{"compound": "ZnAu2F8", "space_group": "P21/c, No. 14", "method": "the study of doping limits (r2SCAN, against HSE06's band edges)", "n-type doping limit below the conduction-band bottom [eV]": 0.09}
{"compound": "YBi3S6", "space_group": "P21/m", "method": "the study of doping limits (r2SCAN+rVV10, against HSE06's band edges)", "n-type doping limit below the conduction-band bottom [eV]": 0.32}
{"compound": "Al2Si2O7", "space_group": "C2/c, No. 15", "method": "the study of doping limits (r2SCAN, against HSE06's band edges)", "n-type doping limit below the conduction-band bottom [eV]": 1.584, "p-type doping limit above the valence-band top [eV]": 1.21}
{"compound": "Bi2GeSe4", "space_group": "R3m", "method": "the study of doping limits (r2SCAN+rVV10, against HSE06's band edges)", "n-type doping limit below the conduction-band bottom [eV]": 0.41, "p-type doping limit above the valence-band top [eV]": 0.38}